DFT results

Q: What does LAK on r²SCAN geometries give for an O atom (bonded to 1 Ga and 3 Zn at 1.84 to 2.04 Å) in amorphous Ga-Zn-O with Ga:Zn = 1:5 (defect-free, melt-quenched sample 5) (remark: such values missed their lab check; a learned potential made the glass)?
A: The quadrupole coupling C_Q of ¹⁷O is 2.91 MHz.

Task: estimate the LAK with a full core hole on r²SCAN geometries result for an O atom (neighbours Ga at 1.82 Å (which has 5 O), Zn at 1.89 Å (4 O), Zn at 1.99 Å (3 O); 2.48 Å from the defect) at an O vacancy (charge 0; the missing O was bonded to 2 Ga and 2 Zn; nearest metals Zn at 1.6 Å, Ga at 1.6 Å, Zn at 2.2 Å, Ga at 2.3 Å and Ga at 3.2 Å) in amorphous Ga-Zn-O with Ga:Zn = 5:1 (1 eV smearing, energy calibration from the experimental ZnO peak position) (remark: not checked against measurements; a learned potential made the glass).
Answer: peak cross-section of the O K-edge absorption (1st of 2 peaks) 1.14 Mb and peak cross-section of the O K-edge absorption (2nd of 2 peaks) 0.52 Mb

Q: What does r²SCAN on HSE06 geometries give for Pd on Zr's site in monoclinic ZrO2 in P21/c (charge -3, spin 1/2, about C1 symmetry, nucleus: O with 3 Zr at 2.06 to 2.20 Å and 1 Pd at 2.12 Å, 2.12 Å from the atom with the most spin)?
A: The quadrupole coupling eQVzz/h of ¹⁷O is -1.16 MHz and the net spin on the atom (in its Voronoi cell) is 0.040 electrons.

Q: What does HSE06 on r²SCAN geometries give for a Zn atom (bonded to 4 O; 3.69 Å from the defect) at an O vacancy (charge 0; the missing O was bonded to 2 In and 1 Zn; nearest metals Zn at 1.2 Å, In at 1.9 Å, In at 2.1 Å, Zn at 3.2 Å and Zn at 3.4 Å) in amorphous In-Zn oxide (In:Zn = 1:3) (remark: such values missed their lab check; a learned potential made the glass; the sign means little, as η is near 1)?
A: The quadrupole coupling C_Q of ⁶⁷Zn is -24.4 MHz.

Q: What does HSE06 give for Te on As's site next to a vacancy of In in CuAu-I ordered InGaAs2 in P-4m2 (an ordered alloy, in its lowest form at each charge) (remark: not checked against measurements)?
A: The lowest principal value of the elastic dipole (positive if it expands the crystal) (charge -1, Fermi level at the valence band top) is -12.2 eV, the middle principal value of the elastic dipole (positive if it expands the crystal) (charge -1, Fermi level at the valence band top) is -5.4 eV and the highest principal value of the elastic dipole (positive if it expands the crystal) (charge -1, Fermi level at the valence band top) is -1.2 eV.

Q: What does r²SCAN-D4/SMD//B3LYP-D4 give for Si-N cleavage by F⁻(aq) + NH₄⁺(aq) in Si(NH₂)(OH)₂-NH₂ (SiN cluster model) (with 3 extra water molecules treated explicitly, 1 mol L⁻¹ preassembled etchant, via an associative pathway) (remark: this method missed its lab check)?
A: The Gibbs energy of the reactant complex relative to the separated reactants (25 °C) is 9.6 kJ/mol, the Gibbs energy of the first transition state relative to the separated reactants (Si-F forms, 25 °C) is 35.2 kJ/mol, the Gibbs energy of the first intermediate relative to the separated reactants (adduct, 25 °C) is 20.8 kJ/mol, the Gibbs energy of the second intermediate relative to the separated reactants (adduct, 25 °C) is -23.4 kJ/mol, the Gibbs energy of the third transition state relative to the separated reactants (Si-N breaks, 25 °C) is 1.6 kJ/mol and the Gibbs energy of the product complex relative to the separated reactants (25 °C) is -61.1 kJ/mol.

Task: estimate the LAK on r²SCAN geometries result for an O atom (bonded to 3 In; 3.40 Å from the defect) at an O vacancy with one H 3.7 Å away (charge -1; as H on metal; the missing O was bonded to 3 In; the metals nearest to the vacant site are In at 1.9 Å, In at 2.0 Å, In at 2.4 Å, In at 2.7 Å and Zn at 4.0 Å) in amorphous In-Zn-O with In:Zn = 5:1 (remark: such values missed their lab check; a learned potential made the glass; the structure isn't a minimum in HSE06; it may ionize in a larger cell; metals trap two of the electrons, and in HSE06 such forms are almost never as stable as charge +1).
Answer: quadrupole coupling C_Q of ¹⁷O 5.67 MHz

Task: estimate the RPBE result for a lone Al adatom on 1.5% biaxially compressed Au(111) (remark: the same calculation in r2SCAN+rVV10 missed its lab check on metal adatoms).
Answer: adsorption energy from the free atom (negative if bound) -2.882 eV

Task: estimate the r2SCAN result for Mn at the coincidence-site-lattice interface Ir(111)/bcc Ta(110) (interfacial solute density of one atom per 0.77 nm², 6:5 surface cells in coincidence at 19.5°, tantalum layer strained by 0.8% and -1.3%) (remark: not checked against measurements; an idealized interface, with no sites tried inside the Ta; the conductor would break within itself first).
Answer: free-surface segregation energy from a substitutional site in bulk Ir (negative if bound) (solute on the Ta fracture surface) 0.99 eV

Task: estimate the PBEsol result for the band of the O-H stretch of weakly hydrogen-bonded OH bonded to Si (the lower in wavenumber of 2 such; 3 modes per cell) at the reacting site before the step O-SiMe3* + WF6 → O-WF5* + SiMe3F (earlier: SiMe3(NMe2) binds at O-H and loses NMe2 as HNMe2) on alpha-cristobalite SiO₂ (101) surface carrying 4.9 × 10¹⁴ single silanols/cm² (lateral cell size 1.6 nm²) (remark: not checked against measurements).
Answer: infrared intensity (per cell, field normal to the surface) 39 km/mol

Q: What does HISS give for the F(C)–Vac(C) pair in 4H-SiC (both defects at cubic (k) sites of the C sublattice, net magnetic moment 0 μB at q = +1 and 1 μB at q = 0, not the lowest-energy form but a metastable one at q = +1) (remark: this method missed its lab check)?
A: The transition level above valence band (+1/0) is 2.37 eV and the transition level below conduction band (+1/0) is 1.31 eV.

Task: estimate the HSE06 result for an Arᵢ center in InAlP₂ in P-4m2 (remark: the carriers may be the host's own; a lower state may be missing; a further charge may be stable; this method missed its lab check).
Answer: highest stable charge 2 e and lowest stable charge 0.00 e

Task: estimate the RPBE//rev-vdW-DF2 result for AlH(acac) adsorbed on Al/Cu-terminated θ-CuAl2(101) (acac: acetylacetonate) (remark: the same calculation in rev-vdW-DF2 missed its lab check).
Answer: formation energy (against Al(s), CH4(g), H2O(g) and H2(g)) 5.08 eV

Task: estimate the HSE06 on r²SCAN geometries result for substitutional Zn on the Ga site at a perfect basal ⟨a⟩ screw dislocation in GaN in P6₃mc (Burgers vector 1/3⟨11-20⟩, line along ⟨11-20⟩, core structure: shuffle set, in the middle of a six-membered ring, one defect per 12.7 Å of line) (remark: not checked against measurements).
Answer: most stable charge state (at the core, Fermi level at mid-gap) -1 e, most stable charge state (in the bulk, Fermi level at mid-gap) -1 e, transition level above the bulk valence band (0/-1, at the core) 0.76 eV and transition level above the bulk valence band (0/-1, in the bulk) 0.26 eV

Q: What does optB88-vdW on rev-vdW-DF2 geometries give for an ordered monolayer of the phosphonic acid C8H19O3P (R-PO(OH)2 → RPO3* + H2, R = octyl) on adsorbate-free Al(111) surface (remark: not checked against measurements; a thicker slab binds a little more weakly; a small difference, which magnifies errors)?
A: The reaction energy per added molecule (on going from 3.63 to 4.15 per nm², negative if favourable) is -4.5 eV.

Q: What does RPBE on r²SCAN geometries give for a Ga(C) center in WC in P-6m2 (remark: not checked against measurements)?
A: The solution energy (against bulk Ga and diamond) is 5.89 eV.

Q: What does PBEsol + non-self-consistent spin-orbit coupling on rescaled r²SCAN geometries give for a freestanding [100]-oriented nanowire, 1.48 nm in diameter, of HfSi₂ in Cmcm (Hf₁₃Si₂₆ per period, 39 atoms in total) (remark: partly reconstructed from the ideal cut)?
A: The density of states at the Fermi level is 0.400 states/(eV atom).

Task: estimate the r²SCAN-D4//ωB97X-D3(BJ) result for the homogeneous gas-phase protolytic reaction between AlH₂(C₂H₅) and H₂ producing AlH₃ and C₂H₆.
Answer: reaction enthalpy at 298 K -18.5 kJ/mol

Q: What does HSE06 on r²SCAN geometries give for a Ga atom (bonded to 4 O; 3.39 Å from the defect) at an O vacancy (charge 0; the missing O was bonded to 2 In and 2 Ga; nearest metals Ga at 1.0 Å, Ga at 2.2 Å, In at 2.2 Å, In at 2.8 Å and Ga at 3.2 Å) in amorphous In-Ga-O with In:Ga = 1:5 (remark: such values missed their lab check; a learned potential made the glass)?
A: The quadrupole coupling C_Q of ⁷¹Ga is -8.8 MHz.

Task: estimate the RPBE//rev-vdW-DF2 result for Zn(C₂H₅)₂* → Zn(C₂H₅)* + C₂H₅* on Mo(110) precovered with 8.0 Cl atoms/nm² (simulation cell of 1.12 nm² in the surface plane) (remark: the saddle has no imaginary mode on a rigid slab; the layer rearranges into a higher form than its reference, and a lower one may exist).
Answer: energy of the transition state relative to the gas-phase reactant 1.71 eV and energy of the transition state less that on the clean surface, both relative to the gas 2.24 eV

Task: estimate the transition-state theory with Eckart tunneling on ωB97M-V//ωB97X-D3(BJ) result for the homogeneous gas-phase protolytic reaction between Pt(CH₃)I(CO)₂ and HI producing PtI₂(CO)₂ and CH₄ (remark: this method missed its lab check on rates).
Answer: log10 of the reaction probability per collision (100 °C, high-pressure limit) -17.1, log10 of the reaction probability per collision (200 °C, high-pressure limit) -14.4, log10 of the reaction probability per collision (300 °C, high-pressure limit) -12.6 and log10 of the reaction probability per collision (400 °C, high-pressure limit) -11.4

Task: estimate the HSE06 result for the Ga interstitial at the a-SiO₂/a-InGaZnO₄ interface, structural model 2 (2.3 Å inside a-SiO₂ from interface 2, O coordination number 4 (q = +3) and 1 (q = +1)) (remark: one site in one model; a metastable level; its depth differs with its charge; this method missed its lab check).
Answer: transition level above valence band of amorphous InGaZnO4 (+2/+1) 1.78 eV, transition level below conduction band of amorphous InGaZnO4 (+2/+1) 0.84 eV, transition level above valence band of amorphous SiO2 (+2/+1) 2.63 eV and transition level below conduction band of amorphous SiO2 (+2/+1) 4.84 eV

Q: What does HSE06 give for a Co(Mo) center in 2H-MoS₂ in P6₃/mmc (remark: this method missed its lab check on levels)?
A: The zero phonon line (electron capture at charge 0) is 0.98 eV, the relaxation energy (electron capture at charge 0) is 0.02 eV, the emission peak if radiative (electron capture at charge 0) is 0.96 eV and the emission width at 300 K (electron capture at charge 0) is 0.07 eV.

Task: estimate the HSE06+D3(BJ) result for an O vacancy with added F near the interface of amorphous HfO2 on monolayer WS2 (1.1 Å into the amorphous HfO2 from interface 1) (remark: one site in one model; the defect moves or rebonds away from this site; a lower structure may be missing; not checked against measurements).
Answer: binding energy (positive if bound) relative to a free F atom (Fermi level at the VBM of monolayer WS2) 3.64 eV, binding energy (positive if bound) relative to a free F atom (Fermi level at mid-gap of monolayer WS2) 4.68 eV and binding energy (positive if bound) relative to a free F atom (Fermi level at the CBM of monolayer WS2) 5.71 eV

Q: What does r2SCAN give for an O atom (bonded to 2 In and 2 Ga; 2.22 Å from the defect) at an O vacancy holding two H (charge +2; as one H on metal and a hydroxyl; the missing O was bonded to 1 In and 2 Ga; nearest metals Ga at 1.8 Å, Ga at 2.0 Å, In at 2.6 Å, In at 3.3 Å and In at 3.3 Å) in amorphous In-Ga oxide (In:Ga = 2:1) (remark: not checked against measurements; a learned potential made the glass; includes a lasting rearrangement of the glass; without the cell's charged background, about 0.2 eV higher per unit of positive charge; with the core hole its sign may differ)?
A: The initial-state O 1s binding-energy shift (relative to its element's mean in the defect-free film) is 0.65 eV and the initial-state O 1s binding-energy shift (relative to the same atom without the defect) is 0.22 eV.

Task: estimate the r²SCAN ΔSCF on r²SCAN+rVV10 geometries result for a C atom (bonded to 3 H and O) of intact adsorbed MeOH on a-Ta₂O₅ functionalized with OH at 4.7 groups/nm² (adsorption density 0.79 nm⁻²) (remark: not checked against measurements; one small patch, and a learned potential made the glass; the surface is metastable, as it has a lower form).
Answer: core-level C 1s binding-energy shift (relative to C bonded to 3 H and O in gaseous MeOH) -0.89 eV, initial-state part of the C 1s shift (relative to C bonded to 3 H and O in gaseous MeOH) 0.56 eV and final-state (screening) part of the C 1s shift (relative to C bonded to 3 H and O in gaseous MeOH) -1.45 eV

Q: What does r²SCAN+rVV10 give for rock-salt GaN co-doped with 12.5 at.% Be and 12.5 at.% Si (cation basis) (no applied stress, one SQS realization with cell contents Ga₃₆Be₆Si₆N₄₈)?
A: The volume per cation site is 18.01 Å³.

Task: estimate the r2SCAN result for an O atom (bonded to 1 In, 2 Ga and 1 Zn; 3.56 Å from the defect) at an O vacancy (charge +2; the missing O was bonded to 1 In, 1 Ga and 2 Zn; nearest metals Zn at 2.1 Å, Zn at 2.3 Å, In at 2.4 Å, Ga at 2.4 Å and Zn at 3.3 Å) in non-crystalline In–Ga–Zn oxide with [In]:[Ga]:[Zn] = 2:1:3 (remark: not checked against measurements; a learned potential made the glass; without the cell's charged background, about 0.2 eV higher per unit of positive charge; with the core hole its sign may differ).
Answer: initial-state O 1s binding-energy shift (relative to its element's mean in the defect-free film) 1.02 eV and initial-state O 1s binding-energy shift (relative to the same atom without the defect) 0.35 eV

Q: What does PBEsol give for a B(Si) center in TaSi₂ in P6₂22 (remark: not checked against measurements)?
A: The formation energy relative to that of B's most stable site (extreme Si-rich limit, where a native defect costs no energy) is 1.27 eV.

Task: estimate the ωB97M-V/C-PCM//B3LYP-D4 result for aqueous-phase rupture of the Si–O linkage by the HF₂⁻ ion in tin silicate modeled as the cluster SiF₃-OSn(OH)₃ (3 additional explicit water molecules, 1 M etchant, associative mechanism) (remark: this method missed its lab check; another path, with a much lower barrier, may be taken instead; the metal has fewer neighbors than in many solids, so may react far more easily than its film; the metal may hold too few waters; forms with a further bridge, which can be much lower, were left out).
Answer: Gibbs energy barrier at 25 °C (largest rise from the reactants or any minimum reached first) 28.4 kJ/mol and log10 of the Eyring rate per bond in s⁻¹ (25 °C, 1 mol/L of etchant) 7.8

Task: estimate the ωB97M-V//ωB97X-D3(BJ) result for the gas-phase ligand exchange MoO2I2 + BCl3 → MoO2ClI + BCl2I (remark: not checked against measurements).
Answer: reaction enthalpy at 298 K 28.4 kJ/mol, Gibbs energy of reaction at 100 °C and 1 bar 21.5 kJ/mol, Gibbs energy of reaction at 200 °C and 1 bar 19.5 kJ/mol, Gibbs energy of reaction at 300 °C and 1 bar 17.5 kJ/mol and Gibbs energy of reaction at 400 °C and 1 bar 15.4 kJ/mol

Q: What does PBE0-D3(BJ) on r²SCAN+rVV10 geometries give for the reaction Si-Si + H2 → Si-H + H-Si of one molecule with one Si-Si bond in x = 1.5 composition of a-SiOₓ modeled by Si₄₄O₆₆ (one site selected for a low-lying transition state, d(Si–Si) = 2.36 Å, attacked Si with 2 O and 2 Si neighbors, leaving Si with 2 O and 2 Si, ∠ at the latter = 97°, 115° and 117° from this bond) (remark: the glass is a bond-switching model; the highest of 2 saddles)?
A: The theoretical gap of the cell at Γ (at the transition state) is 4.42 eV.